DFT results

With RPBE on rescaled r2SCAN geometries, we obtain for a pair of boron and carbon interstitials in Cu (Fm-3m) (supercell: 108 sites, separation: 4.35 Å, shared host neighbors: none, Cu neighbors: 6 for B, 6 for C) (remark: not checked against measurements; the lone B has another site of nearly the same energy) a pair binding energy (positive when binding is favorable) of 0.046 eV.